Crystal	Method	Result
vertical LaOI/SiH heterostructure of monolayers	r2SCAN+rVV10 with HSE06 band edges	E$_{c}$(LaOI) - E$_{c}$(SiH) 0.173 eV
vertical W$_{0.5}$Mo$_{0.5}$Se$_{2}$/PtSe$_{2}$ heterostructure of monolayers	r2SCAN+rVV10 with HSE06 band edges	E$_{c}$(W0.5Mo0.5Se2) - E$_{c}$(PtSe2) 0.399 eV
vertical BiOI/MoSeS heterostructure of monolayers	r2SCAN+rVV10 with HSE06 band edges	E$_{c}$(BiOI) - E$_{c}$(MoSeS) -0.513 eV
vertical WSeS/HfS$_{2}$ heterostructure of monolayers	r2SCAN+rVV10 with HSE06 band edges	E$_{c}$(WSeS) - E$_{c}$(HfS$_{2}$) 0.862 eV